Within DFT-r2SCAN, La$_{3}$Au$_{3}$Sb$_{4}$ in I-43d, no. 220 is found to have a maximum directional lattice thermal conductivity at 300 K from the Boltzmann transport equation with r2SCAN of 1.51 W/(m K).

Within r2SCAN+rVV10, HgIn4Te3 in I-42m (temperature: 300) (remark: without scattering by electrons; metallic, and in good metals electrons carry most of the heat; the lattice part leaves out scattering by electrons, so may be too high) is found to have a maximum directional lattice thermal conductivity at 300 K from the Boltzmann transport equation with r2SCAN of 0.41 W/(m K), an isotopically pure average lattice thermal conductivity at 300 K (r2SCAN, BTE) of 0.39 W/(m K), a κ$_{lat}$ along the a axis at 300 K from the phonon Boltzmann equation in r2SCAN of 0.41 W/(m K), a κ$_{lat}$,b (300 K, BTE, r2SCAN) of 0.41 W/(m K) and a κ$_{L}$,c(300 K) from DFT (r2SCAN) + phonon BTE of 0.35 W/(m K).

Within DFT-r2SCAN, CaSc$_{2}$O$_{4}$ in Pnma, no. 62 is found to have a maximum directional lattice thermal conductivity at 300 K from the Boltzmann transport equation with r2SCAN of 11.41 W/(m K).

Within DFT-r2SCAN, InAlO$_{3}$ in P6$_{3}$/mmc, no. 194 is found to have a maximum directional lattice thermal conductivity at 300 K from the Boltzmann transport equation with r2SCAN of 30.20 W/(m K) and a lattice thermal conductivity enhancement on isotopic purification at 300 K (r2SCAN) of 0.2 %.

CdZn$_{2}$O$_{3}$ in Cc, no. 9 was studied in DFT-r2SCAN, where its maximum directional lattice thermal conductivity at 300 K from the Boltzmann transport equation with r2SCAN equals 11.01 W/(m K).

Within DFT-r2SCAN, Sr$_{2}$ZnAsN in P2$_{1}$/m, no. 11 (temperature: 300) is found to have a maximum directional lattice thermal conductivity at 300 K from the Boltzmann transport equation with r2SCAN of 5.21 W/(m K), an isotopically pure average lattice thermal conductivity at 300 K (r2SCAN, BTE) of 3.80 W/(m K), a r2SCAN BTE 4ph share of heat-carrying phonon scattering at T = 300 K of 7.8 %, a Λ at κ$_{cum}$/κ$_{L}$ = 0.5 (r2SCAN phonon BTE, 300 K) of 25.1 nm, a κ$_{lat}$ along the a axis at 300 K from the phonon Boltzmann equation in r2SCAN of 3.27 W/(m K) and a κ$_{lat}$,b (300 K, BTE, r2SCAN) of 5.21 W/(m K).

ordered Ga$_{0.5}$Al$_{0.5}$P in P-4m2, no. 115 was studied in DFT-r2SCAN, where its maximum directional lattice thermal conductivity at 300 K from the Boltzmann transport equation with r2SCAN equals 57.28 W/(m K) and its lattice thermal conductivity enhancement on isotopic purification at 300 K (r2SCAN) equals 2.8 %.

Within r2SCAN+rVV10, Ba3ZnO4 in R-3c is found to have a maximum directional lattice thermal conductivity at 300 K from the Boltzmann transport equation with r2SCAN of 2.25 W/(m K).

CdI2-type SiS$_{2}$ was studied in r2SCAN+rVV10, where its maximum directional lattice thermal conductivity at 300 K from the Boltzmann transport equation with r2SCAN equals 35.53 W/(m K).

Zn$_{3}$Al$_{2}$Se$_{6}$ in R3, no. 146 was studied in DFT-r2SCAN, where its maximum directional lattice thermal conductivity at 300 K from the Boltzmann transport equation with r2SCAN equals 7.04 W/(m K).

Within r2SCAN+rVV10, CdGa$_{4}$As$_{4}$Se in R3m, no. 160 is found to have a maximum directional lattice thermal conductivity at 300 K from the Boltzmann transport equation with r2SCAN of 13.97 W/(m K).

Within DFT-r2SCAN, CsZnAuSe$_{2}$ in Cmme, no. 67 is found to have a maximum directional lattice thermal conductivity at 300 K from the Boltzmann transport equation with r2SCAN of 0.92 W/(m K).

Within DFT-r2SCAN, Bi$_{3}$Mo$_{2}$AsO$_{12}$ in P1, no. 1 is found to have a maximum directional lattice thermal conductivity at 300 K from the Boltzmann transport equation with r2SCAN of 1.96 W/(m K).

Within DFT-r2SCAN, YScO$_{2}$(O$_{2}$) in Cm, no. 8 is found to have a maximum directional lattice thermal conductivity at 300 K from the Boltzmann transport equation with r2SCAN of 13.73 W/(m K).

Within DFT-r2SCAN, Si$_{2}$Se in Cmce, no. 64 (temperature: 300, grain: 20) (remark: without scattering by electrons) is found to have a maximum directional lattice thermal conductivity at 300 K from the Boltzmann transport equation with r2SCAN of 17.11 W/(m K), an isotopically pure average lattice thermal conductivity at 300 K (r2SCAN, BTE) of 11.57 W/(m K), a κ$_{lat}$ along the a axis at 300 K from the phonon Boltzmann equation in r2SCAN of 7.82 W/(m K), a κ$_{lat}$,b (300 K, BTE, r2SCAN) of 8.16 W/(m K) and a κ$_{L}$,c(300 K) from DFT (r2SCAN) + phonon BTE of 17.11 W/(m K).

CuIn$_{3}$Sb$_{2}$Te$_{2}$ in P-4m2, no. 115 was studied in r2SCAN+rVV10, where its maximum directional lattice thermal conductivity at 300 K from the Boltzmann transport equation with r2SCAN equals 7.55 W/(m K).